When MoTiF8 in Cmmm is calculated with r2SCAN+U+rVV10, the ΔH_f is -3.10 eV/atom. We ran r²SCAN on CoFe3Y4B4 in P-42m and found that its ΔH_f is -0.33 eV/atom. We ran r2SCAN+U+rVV10 on HfNiBi2O6 in R-3m and found that its ΔH_f is -1.91 eV/atom. When Zn3MnVN4 in P1 is calculated with r²SCAN, the ΔH_f is -0.47 eV/atom. When Pt3Ge5 in Pmn21 is calculated with r²SCAN, the ΔH_f is -0.36 eV/atom. When Ti2CoO4 in I41/a is calculated with r2SCAN+U, the ΔH_f is -2.64 eV/atom. When V2SiO6 in P42/mnm is calculated with HSE06, the ΔH_f is -2.62 eV/atom. When RuCu5O4 in P4/mmm is calculated with r²SCAN, the ΔH_f is -0.39 eV/atom. We ran r2SCAN+U on Ti14MgO25 in P1 and found that its ΔH_f is -3.23 eV/atom. We ran r²SCAN on Al3ZnO5 in C2/c and found that its ΔH_f is -2.90 eV/atom. When Co4Nb5Ge in P2/c is calculated with r²SCAN, the ΔH_f is -0.19 eV/atom. We ran r2SCAN+U on Fe2Pb2O5 in Ima2 and found that its ΔH_f is -1.45 eV/atom. When ZnAg2Tc in R-3m is calculated with r²SCAN, the ΔH_f is 0.00 eV/atom. We ran r²SCAN on Ti2GaSiN5 in P4/nmm and found that its ΔH_f is -0.99 eV/atom. We ran r²SCAN on Ti7Si in Im-3m and found that its ΔH_f is -0.15 eV/atom. We ran r2SCAN+U+rVV10 on CoSbO6P in P1 and found that its ΔH_f is -1.87 eV/atom.